Q: What does rMS-RPBEl give for a neutral vacant Ir site (VIr) (site 1 of 2) in intermetallic ZrTaIr6 (P4/mmm, No. 123) (32-atom supercell, referenced to the pure elements) (remark: doubtful: it includes the strain energy of another functional's geometry)?
A: The formation enthalpy is 3.49 eV.

Q: What does r²SCAN give for a neutral vacant Ba site (VBa) (next to 4 Ba and 4 Ca) in intermetallic Ba9SrCa2 (P4/mmm, No. 123) (24-atom supercell, referenced to the pure elements)?
A: The formation enthalpy is 1.31 eV.

Task: estimate the MACE-MPA-0 (machine-learned potential) result for a neutral Co-on-Rh antisite defect (CoRh) in CaRhCoP2 (calcium rhodium cobalt phosphide) (I-4m2, No. 119) (25-atom supercell, referenced to the pure elements).
Answer: formation enthalpy 0.20 eV

Task: estimate the SevenNet-l3i5 (machine-learned potential) result for a neutral vacant O site (VO) (site 6 of 7) in BaCuP2O7 (P-1, No. 2) (44-atom supercell, referenced to the pure elements).
Answer: formation enthalpy 3.66 eV

Q: What does HSE give for a neutral vacant Zn site (VZn) (site 5 of 6) in MgZn3S4 (magnesium zinc sulfide) (P3m1, No. 156) (48-atom supercell, referenced to the pure elements) (remark: doubtful: it includes the strain energy of another functional's geometry)?
A: The formation enthalpy is 5.42 eV.

Task: estimate the PET-OMAD-S (machine-learned potential) result for a neutral vacant Si site (VSi) (site 3 of 5) in GeSi11 (C222, No. 21) (24-atom host supercell, Ge-rich regime).
Answer: formation enthalpy 3.29 eV

Q: What does BEEF-vdW give for a neutral vacant Al site (VAl) (site 3 of 8) in Al8PAs5Sb2 (Cm, No. 8) (32-atom supercell, referenced to the pure elements) (remark: doubtful: it includes the strain energy of another functional's geometry)?
A: The formation enthalpy is 3.70 eV.

Task: estimate the PET-OMAD-S (machine-learned potential) result for a neutral Rh vacancy in ScRhCu2 (P4/mmm) (32-atom cell, from the pure elements).
Answer: formation enthalpy 2.08 eV

Task: estimate the LDA result for a neutral Ni vacancy (site 2 of 4) in Ca3LaNi8 (R3m) (36-atom cell, from the pure elements) (remark: doubtful: it includes the strain energy of another functional's geometry).
Answer: formation enthalpy 1.55 eV

Q: What does LDA give for a neutral Pb self-interstitial (Pb_{i}) in PbHgZn2Te4 (lead mercury zinc telluride) (Pmm2, No. 25) (32-atom supercell, referenced to the pure elements) (remark: doubtful: it includes the strain energy of another functional's geometry)?
A: The formation enthalpy is 1.15 eV.

Q: What does WC give for a neutral O self-interstitial (O_{i}) in cubic CuCr2O4 (28-atom supercell, referenced to the pure elements) (remark: doubtful: it includes the strain energy of another functional's geometry)?
A: The formation enthalpy is 1.68 eV.

Task: estimate the GGA-PBEsol result for a neutral vacant Cu site (VCu) in CeCu2Si2 (cerium copper silicide) (I4/mmm, No. 139) (25-atom supercell, referenced to the pure elements).
Answer: formation enthalpy 1.29 eV